compound  space group  method  remark  E − E(P4/mbm) [meV atom⁻¹]
tetragonal strontium titanate  I4/mcm  rSCAN  -  -0.47
orthorhombic strontium hafnate  Cmcm  DFT (LDA)  doubtful: it includes the strain energy of another functional's geometry  -9.72
cubic CsGeI3  Pm-3m  DFT (r2SCAN)  doubtful  9.37